## wurtzite ZnS, input structure: wurtzite (B4)
r²SCAN results
remark: doubtful: it includes the strain energy of another functional's geometry
energy relative to the zinc blende structure: 2.33 meV/atom

## wurtzite BP (P63mc)
GGA-PBE results
energy relative to the zinc blende structure: 11.28 meV/atom

## BN (Fmm2)
PBE+rVV10L results
energy relative to the zinc blende structure: -14.40 meV/atom

## ZnSe (P63/mmc)
rSCAN results
energy relative to the zinc blende structure: 346.5 meV/atom

## 6H-SiC, initially P63mc, polymorph 2
GFN1-xTB (tight binding) results
energy relative to the zinc blende structure: 14.24 meV/atom